compound, symmetry, functional, remark, result
trigonal Ni2Ga2Si, P-3m1, RPA@r²SCAN, -, enthalpy of formation -0.4 eV/atom
tetragonal SrCu2Te2, I4/mmm, DFT (PBEsol), doubtful: the gap is so narrow that the bands may be inverted, effective mass of electrons 0.21 m₀
tetragonal Zr2Pt2GaAs, I-42d, r2SCAN meta-GGA, doubtful, effective mass of electrons 0.74 m₀
orthorhombic Ta2ZrGe6, C222, r2SCAN meta-GGA, -, mean density of states in a window of roughly ±0.2 eV centred on EF 0.242 states/eV per atom